Formula; Symmetry; Method; Arithmetic mean of the Voigt and Reuss shear moduli [GPa]; VRH-averaged elastic modulus E [GPa]; max. Γ phonon freq. (computed cell) [1/cm]; E_mix (ref. BiSBr and BiSCl, both Pnma) [meV per atom]; Hill-averaged Poisson ratio
Bi4S4Br3Cl; Pm; PET-MAD-S 1.6+D3(BJ) (machine-learned potential); 12.29; 31.35; 298.1; 1.063; 0.276